Calculations on RbAcTa2O7 (space group P4/mmm) with r²SCAN yield an elastic constant (C11) of 255 GPa, an elastic constant (C12) of 14.6 GPa, an elastic constant (C13) of 50.3 GPa, an elastic constant (C33) of 101 GPa, an elastic constant (C44) of 5.2 GPa and an elastic constant (C66) of 69.3 GPa.